DFT results

Calculations on ordered Ta₀.₂₅Nb₀.₇₅Pd₂ (Immm) with r2SCAN+SOC (remark: doubtful: it includes the strain energy of another functional's geometry) yield an E_mix (ref. TaPd₂ and NbPd₂, both I4/mmm) of 0.182 meV per atom.